Calculations on MgHgCd2Se4 (space group P2221) (2 + 2 superlattice) with BLYP yield an orientationally averaged effective hole mass (harmonic average) of 0.190 m_0.
With r2SCAN-L, we obtain for MoWSiGe3 (space group Cm) (2 + 2 superlattice) a volume of 14.8 A^3/atom.